| Compound | Symmetry | Case | Theory | Remark | Result |
|---|---|---|---|---|---|
| CaRuIrSi2(100) slab | #119 | film 8.2 angstroms in thickness | LDA | - | density of states within about 0.2 eV of the Fermi level 0.605 states/eV per atom |
| Ca2CrNbO6 | P21/c | neutral Cr vacancy, 40-atom cell | HISS | not the ground state | calculated widest gap near the Fermi level 2.649 eV; calculated gap between filled and empty levels 2.649 eV; net spin moment of the cell 6 μB; largest spin moment on one atom 1.796 μB |
| Mg2Zn5O7 | #12 | point defect Ag_Zn (site 1 of 3), site fraction 1/15 | PBEsol | - | net spin moment of the cell 1 μB; largest spin moment on one atom 0.358 μB |
| RuPd3Si3Ge | Pm | - | optPBE-vdW | - | energy of formation -0.44 eV/atom |
| TaMo3(110) slab | #225 | film 11.2 angstroms in thickness | r2SCAN | - | mean distance to the nearest neighbour 2.694 Å; distance between the film's outermost nuclei 8.955 Å; shortest distance between two atoms 2.638 Å |
| ZrPdGe | #62 | - | r2SCAN | - | energy of formation -0.96 eV/atom |
| K2HTiF7 | #11 | - | r2SCAN | - | calculated widest gap near the Fermi level 5.542 eV; calculated gap between filled and empty levels 5.542 eV |
| Y2ScGa6 | P-31m | neutral Ga-on-Sc antisite, 54-atom cell | r2SCAN | - | density of states within about 0.4 eV of the Fermi level 0.405 states/eV per atom |
| In2Ga2SeS3 | #42 | - | r2SCAN | - | energy of formation -0.63 eV/atom |
| ordered Hf0.5Ti0.5Se2 | #10 | vanadium atom occupying a titanium lattice site, site fraction 1/4 | HSEsol | - | net spin moment of the cell 1.709 μB; largest spin moment on one atom 1.830 μB |
| Ti6ZnBi | #200 | - | HSE06 | - | density of states within about 0.4 eV of the Fermi level 1.042 states/eV per atom |
| La5GaTe8 | I-4 | neutral La vacancy (site 1 of 2), 28-atom cell, from the pure elements | r2SCAN | - | defect formation energy 6.00 eV |
| HfSnPtSe6 | #146 | 2D sheet, 1-layer slab | r²SCAN+D3(BJ) | - | hole mass (harmonic mean over directions) 0.354 m_e |
| K2SnHfSe4 | #10 | point defect V_Sn^0, relative to the pure elements, supercell of 32 atoms | r2SCAN | - | defect formation energy 1.16 eV |
| NaCl-type cerium antimonide(001) slab | - | film 15.7 angstroms in thickness | r2SCAN | - | surface energy 0.57 J/m2 |
| PdAuAl4 | - | (101) film, about 14 Å thick ({111} on the underlying cubic axes), with Sn for the outermost Al | r2SCAN | - | work function 4.35 eV |